First-principles data

[HSE06] cubic Y2O3 in Ia-3, aluminum-on-yttrium substitution neighboring a fluorine-on-oxygen substitution, charge-state-specific ground-state geometry (remark: not checked against measurements): min eig(P_ij), elastic dipole tensor, q = +1, E_F − E_VBM = 0 (positive for expansion) = -13.2 eV, elastic dipole tensor, middle principal component, q = +1, E_F at VBM, positive if the defect expands the lattice = -12.8 eV, most positive principal value of the elastic dipole tensor for charge state +1, Fermi level pinned at the VBM (positive for an expansive defect) = -9.5 eV